Formula	Space group	System	Theory	Remark	Distance between the Ta-C neighbours that the load stretches most (at 25% tensile strain) [Å]	Distance between the Ta-C neighbours that the load stretches most (at 27.5% tensile strain) [Å]	Distance between the Ta-C neighbours that the load stretches most (at 30% tensile strain) [Å]	Distance between the Ta-C neighbours that the load stretches most (at 32.5% tensile strain) [Å]	Distance between the Ta-C neighbours that the load stretches most (at 35% tensile strain) [Å]	Distance between the Ta-C neighbours that the load stretches most (at 37.5% tensile strain) [Å]
TaC (tantalum carbide)	Fm-3m	tensile loading in the [110] direction, uniaxial stress state	r²SCAN	past the first instability in r2SCAN	2.462	2.489	2.517	2.547	2.577	2.607